tetragonal Au3SnSb2 in #139, neutral Au-site vacancy (next to 2 Sb and 4 Sn), 30 atoms per supercell
functional: DFT-r2SCAN
density of states within about 0.4 eV of the Fermi energy: 0.472 states/eV per atom

hexagonal Co3Si in #194, Ga atom occupying a Si lattice site, 1 out of 6
functional: DFT-PBEsol
density of states within about 0.4 eV of the Fermi energy: 1.364 states/eV per atom
DOS spin polarization near EF: -42.70 %
total magnetic moment per cell: 17.09 μB
max. atomic spin moment ms: 1.049 μB